Q: What does PBEsol give for ordered PdGe0.4Si0.6 (C2/m, monoclinic)?
A: The d_avg (Pd site to first-shell neighbours) is 2.880 Å.